DFT results

Within rev-vdW-DF2, CCHCCHC adsorbed on Ru(0001) with an O precoverage of 9.8 nm⁻² (cell cross-section 1.02 nm^2) (remark: the layer rearranges into a higher form than its reference, and a lower one may exist) is found to have a net Bader charge on the adsorbate of -0.90 e, a work function change on adsorption of -0.64 eV and a highest harmonic wavenumber of the adsorbate of 3048 cm-1.
Within rev-vdW-DF2, atomic N adsorbed on Mo(110) is found to have a net Bader charge on the adsorbate of -1.21 e, a work function change on adsorption (one adsorbate per 1.12 nm²) of 0.07 eV and a highest harmonic wavenumber of the adsorbate of 553 cm-1.